## α-GaN, Os atom occupying a Ga lattice site (OsGa), charge +2, spin 1/2, about Cs symmetry, nucleus: Ga with 4 N at 1.93 to 2.03 Å, 3.27 Å from the atom with the most spin, mean of 2 alike
DD-PBE0 on HSE06 geometries results
⁶⁹Ga quadrupole coupling constant: 24.7 MHz
local spin population from Voronoi analysis: 0.007 electrons